Computed values

Formula; Space group; Case; Method; Average linear-response Hubbard U [eV]; Average intersite interaction V with the ligands from linear-response theory [eV]; d character of the VBM (PBEsol+U+V) [%]
CoF3; Cmmm, #65; element: Co; PBEsol+U+V; 7.19; 1.70; 5
MgV3O4; C2/m, #12; element: V; PBEsol+U+V; 5.90; 0.72; 76
AgRhF6; P-1, #2; element: Rh; PBEsol+U+V; 5.74; 1.35; 31
CoCrO(PO4); C2/c, #15; element: Cr; PBEsol+U+V; 6.59; 1.23; 18
Fe5V3O12; C2, #5; element: V; PBEsol+U+V; 6.22; 1.19; 46